Calculated properties

formula	case	functional	remark	vertical distance from cation layer 1 to cation layer 2, counted from the surface and averaged over the upper and lower faces [Å]	vertical distance from cation layer 2 to cation layer 3, counted from the surface and averaged over the upper and lower faces [Å]
unsupported (010) nanosheet comprising 5 cationic layers of m-HfO2 (P21/c)	pristine surface	r2SCAN+rVV10	not checked against measurements	2.375	2.615